* Sn3Ta2Se10 [P-3m1]: r2SCAN+rVV10 density of states N(E) averaged over approximately EF ± 0.4 eV 0.275 states/eV per atom
* V2Mg2O7 [C2/m]: r²SCAN directionally averaged hole effective mass (harmonic mean) 2.089 m₀, Voigt–Reuss–Hill shear modulus 48.26 GPa, Young's modulus E in the Hill approximation 127.7 GPa, νH 0.323, polycrystalline longitudinal sound velocity 7.479 km s⁻¹